Q: What does r²SCAN with HSE06 band edges give for a Sb dopant on a P site in ordered In0.5Al0.5P (space group P-4m2) (remark: not converged with the cell's size)?
A: The (0/+) thermodynamic transition level above the valence band edge is 0.12 eV and the (0/+) thermodynamic transition level below the conduction band edge is 2.15 eV.